compound & symmetry & case & functional & remark & VBM depth below vacuum [eV] & observed \\
\hline
Sn$_{2}$SeS$_{3}$ & - & two-dimensional structure & r²SCAN+D3(BJ) & - & 6.80 & - \\
sodium bismuth sulfide (NaBiS$_{2}$) & R-3m & (11-20)-oriented surface, 8.0 Å thick film & LAK & - & 4.98 & - \\
chalcostibite copper antimony disulfide & - & (100)-oriented surface, 6.0 Å thick film & r²SCAN & - & 5.06 & CuSbS2 (Pnma): ionisation energy = 4.98 eV (thermally treated, after in vacuo surface cleaning, residual Na and oxide, XPS) \\
KC & Immm & (100)-oriented surface, 9.3 Å thick film & PBE+D3(BJ) & - & 3.76 & - \\
corundum-type indium oxide & R-3c & (0001)-oriented surface, 12.3 Å thick film & GGA-PBE & - & 6.24 & In2O3 (Ia-3): ionisation energy = 8.15 eV \\
SnGeSeTe & Pmc21 & sheet, 3 layers & GGA-PBEsol & doubtful & 4.31 & - \\
stishovite (silica) & P4$_{2}$/mnm & (100)-oriented surface, 10.5 Å thick film & LAK & - & 9.15 & SiO2 (amorphous): ionisation energy = 9.4 eV \\
Cd$_{2}$SSe & P3m1 & (11-20)-oriented surface, 4.2 Å thick film & GGA-PBEsol & - & 6.00 & - \\